First-principles data

Q: What does PBEsol give for the neutral Ni self-interstitial in tetragonal AgNi4La2P3 (P-4m2) (vs. pure elements, 30 atoms/cell)?
A: The formation energy is 1.1 eV.

Q: What does HSE06 give for a neutral Al-site vacancy in tetragonal SnAlAu2Ba (P4/nmm) (vs. pure elements, 30 atoms/cell) (remark: doubtful: it includes the strain energy of another functional's geometry)?
A: The formation energy is 1.1 eV.

Task: estimate the optPBE-vdW result for the neutral Cl self-interstitial in tetragonal Sr3AsClBr2 (P4/mmm) (vs. pure elements, 28 atoms/cell) (remark: doubtful: it includes the strain energy of another functional's geometry).
Answer: formation energy -1.7 eV

Task: estimate the WC result for a neutral Ba-on-Mg antisite in BaMgGa3 (I-4m2) (25-atom cell, from the pure elements) (remark: doubtful: it includes the strain energy of another functional's geometry).
Answer: formation energy 1.3 eV

Q: What does MACE-MPA-0 (machine-learned potential) give for the neutral Ca self-interstitial in trigonal In3Pd2Ca3Ge (P31m) (vs. pure elements, 27 atoms/cell)?
A: The formation energy is 2.3 eV.

Q: What does r2SCAN give for a neutral Se-site vacancy in a sheet of ScSeCl (vs. pure elements, 36 atoms/cell)?
A: The formation energy is 4.2 eV.

Q: What does PBEsol give for a neutral Y-site vacancy in rhombohedral AlFe3Y2 (R-3m) (vs. pure elements, 24 atoms/cell)?
A: The formation energy is 1.7 eV.

Q: What does PET-OMat-S (machine-learned potential) give for a neutral Te-site vacancy (next to 1 Pt and 2 V) in a sheet of V2PtTe6 (vs. pure elements, 27 atoms/cell)?
A: The formation energy is 1.3 eV.

Q: What does PET-OMAD-S (machine-learned potential) give for a neutral Sn-on-Ga antisite (4-fold site) in Sr2Rh4Ga3Sn (P-4m2) (30-atom cell, from the pure elements)?
A: The formation energy is 0.0 eV.

Task: estimate the PET-OMat-S (machine-learned potential) result for a neutral S vacancy (next to 1 Mo and 2 V) in a sheet of MoVS4 (36-atom cell, from the pure elements).
Answer: formation energy 2.3 eV

Task: estimate the WC result for a neutral Mn antisite on the La site in orthorhombic MnLaO3 (Pnma) (vs. pure elements, 40 atoms/cell) (remark: doubtful: it includes the strain energy of another functional's geometry).
Answer: formation energy 6.1 eV

Q: What does PET-OMat-S (machine-learned potential) give for a neutral I vacancy (next to 1 Ga, 3 In and 2 Na) in NaIn2GaI4 (P2/m) (32-atom cell, from the pure elements)?
A: The formation energy is 2.2 eV.

Task: estimate the PET-OMAD-S (machine-learned potential) result for a neutral Ge-site vacancy (next to 4 Nb, 1 Sc and 4 Y) in tetragonal Nb2ScYGe2 (P4mm) (vs. pure elements, 24 atoms/cell).
Answer: formation energy 3.6 eV

Q: What does SevenNet-l3i5 (machine-learned potential) give for a neutral W-site vacancy (site 3 of 7) in tetragonal W11NbTa4 (P-4m2) (vs. pure elements, 32 atoms/cell)?
A: The formation energy is 3.8 eV.

Task: estimate the LDA result for a neutral Ge vacancy in TiSiGe (Fdd2) (36-atom cell, from the pure elements) (remark: doubtful: it includes the strain energy of another functional's geometry).
Answer: formation energy 2.5 eV

Q: What does r2SCAN give for neutral Li in an interstitial position in hexagonal CsH (P-6m2) (supercell size: 36 atoms, chemical potential limit: Cs-rich) (remark: doubtful)?
A: The formation energy is 1.1 eV.